According to HSE06 on r²SCAN geometries, a Ga atom (bonded to 4 O at 1.81 to 1.88 Å) in amorphous In-Ga oxide (In:Ga = 1:1) (defect-free, quenched sample 5) (remark: such values missed their lab check; a learned potential made the glass; the sign means little, as η is near 1) has a quadrupole coupling C_Q of ⁷¹Ga of 14.2 MHz.

At the r²SCAN level, a Ga atom (bonded to 4 O; to 5 O without the defect; 3.32 Å from the defect) at interstitial H (charge -1; as a hydroxyl; nearest metals Zn at 2.5 Å, Ga at 2.5 Å, Zn at 2.6 Å, Ga at 2.8 Å and Ga at 3.0 Å) in a-Ga-Zn-O (cation ratio Ga:Zn = 5:1) (remark: such values missed their lab check; a learned potential made the glass; metals trap two of the electrons) shows a quadrupole coupling C_Q of ⁷¹Ga of 18.3 MHz and a field-gradient asymmetry η of 0.69.

According to LAK on r²SCAN geometries, a Ga atom (bonded to 4 O; 3.54 Å from the defect) at interstitial H (charge -1; as a hydroxyl; nearest metals Ga at 2.5 Å, Ga at 2.6 Å, In at 2.9 Å, In at 3.1 Å and Ga at 3.3 Å) in amorphous In-Ga oxide (In:Ga = 1:2) (remark: such values missed their lab check; a learned potential made the glass; it may ionize in a larger cell; metals trap two of the electrons, and in HSE06 such forms are almost never as stable as charge +1) has a quadrupole coupling C_Q of ⁷¹Ga of 14.2 MHz.

According to HSE06 on r²SCAN geometries, a Ga atom (bonded to 5 O; to 4 O without the defect; 2.37 Å from the defect) at interstitial H (charge -1; as a hydroxyl; nearest metals Zn at 2.4 Å, Ga at 2.4 Å, Zn at 2.4 Å, Zn at 2.6 Å and Ga at 3.2 Å) in a-Ga-Zn-O (cation ratio Ga:Zn = 1:1) (remark: such values missed their lab check; a learned potential made the glass; metals trap two of the electrons; includes a lasting rearrangement of the glass) has a quadrupole coupling C_Q of ⁷¹Ga of -26.6 MHz.

According to r²SCAN, a Ga atom (bonded to 4 O at 1.82 to 1.88 Å) (the higher in coupling of 2 such) in amorphous InGaZnO_x (In/Ga/Zn molar ratio 1/4/1) (melt-quench model no. 7, without defects) (remark: such values missed their lab check; a learned potential made the glass) has a quadrupole coupling C_Q of ⁷¹Ga of 17.5 MHz and a field-gradient asymmetry η of 0.27.

According to LAK on r²SCAN geometries, a Ga atom (bonded to 4 O; 3.39 Å from the defect) at an O vacancy with one H 3.8 Å away (charge -1; as H on metal; the missing O was bonded to 3 Ga; the metals nearest to the vacant site are Ga at 1.4 Å, In at 2.1 Å, Zn at 2.4 Å, Ga at 3.3 Å and Ga at 3.4 Å) in amorphous In-Ga-Zn oxide (In:Ga:Zn = 1:3:2) (remark: such values missed their lab check; a learned potential made the glass; metals trap two of the electrons, and in HSE06 such forms are almost never as stable as charge +1) has a quadrupole coupling C_Q of ⁷¹Ga of 17.6 MHz.

According to LAK on r²SCAN geometries, a Ga atom (bonded to 4 O; to 5 O without the defect; 2.49 Å from the defect) at interstitial H (charge +1; as a hydroxyl; nearest metals Ga at 2.3 Å, Ga at 2.5 Å, Ga at 2.5 Å, Ga at 2.9 Å and Zn at 3.0 Å) in amorphous InGaZnO_x (In/Ga/Zn molar ratio 2/3/1) (remark: such values missed their lab check; a learned potential made the glass; includes a lasting rearrangement of the glass) has a quadrupole coupling C_Q of ⁷¹Ga of 13.9 MHz.

At the r²SCAN level, a Ga atom (bonded to 4 O; 3.60 Å from the defect) at interstitial H (charge +1; as a hydroxyl; nearest metals Ga at 2.4 Å, Ga at 2.5 Å, Ga at 2.7 Å, Ga at 2.7 Å and In at 3.5 Å) in a-In-Ga-O (cation ratio In:Ga = 1:5) (remark: such values missed their lab check; a learned potential made the glass; includes a lasting rearrangement of the glass) shows a quadrupole coupling C_Q of ⁷¹Ga of 21.9 MHz and a field-gradient asymmetry η of 0.47.

At the r²SCAN level, a Ga atom (bonded to 5 O at 1.85 to 1.98 Å) in a-Ga-Zn-O (cation ratio Ga:Zn = 2:1) (melt-quench model no. 5, without defects) (remark: such values missed their lab check; a learned potential made the glass) shows a quadrupole coupling C_Q of ⁷¹Ga of 28.4 MHz and a field-gradient asymmetry η of 0.37.

According to r²SCAN, a Ga atom (bonded to 4 O; 3.14 Å from the defect) at interstitial H (charge -1; as H on metal; nearest metals In at 1.8 Å, Ga at 2.2 Å, Zn at 2.6 Å, Zn at 2.7 Å and Ga at 2.9 Å) in amorphous InGaZnO_x (In/Ga/Zn molar ratio 5/1/6) (remark: such values missed their lab check; a learned potential made the glass; usually not the lowest form at this charge; the sign means little, as η is near 1) has a quadrupole coupling C_Q of ⁷¹Ga of 22.7 MHz and a field-gradient asymmetry η of 0.97.

According to r²SCAN, a Ga atom (bonded to 5 O; to 4 O without the defect; 3.33 Å from the defect) at an O vacancy (charge +2; the missing O was bonded to 3 In; nearest metals In at 1.8 Å, In at 2.1 Å, In at 2.5 Å, In at 3.3 Å and Ga at 3.3 Å) in a-In-Ga-O (cation ratio In:Ga = 2:1) (remark: such values missed their lab check; a learned potential made the glass; includes a lasting rearrangement of the glass) has a quadrupole coupling C_Q of ⁷¹Ga of -15.1 MHz and a field-gradient asymmetry η of 0.69.

According to LAK on r²SCAN geometries, a Ga atom (bonded to 4 O; to 5 O without the defect; 2.28 Å from the defect) at an O vacancy (charge +2; the missing O was bonded to 1 In, 2 Ga and 1 Zn; nearest metals In at 2.2 Å, Ga at 2.3 Å, Ga at 2.3 Å, Zn at 2.4 Å and Ga at 3.2 Å) in amorphous InGaZnO_x (In/Ga/Zn molar ratio 1/2/1) (remark: such values missed their lab check; a learned potential made the glass; includes a lasting rearrangement of the glass) has a quadrupole coupling C_Q of ⁷¹Ga of -9.8 MHz.